First-principles data

1. neodymium nickel antimonide (NdNi2Sb2) (space group P4/nmm): GGA-PBEsol average DOS within approximately ±0.2 eV of the Fermi level 1.983 states/eV per atom, spin polarization P close to the Fermi level 77.34 %, largest atomic spin magnetic moment 3.308 μ_B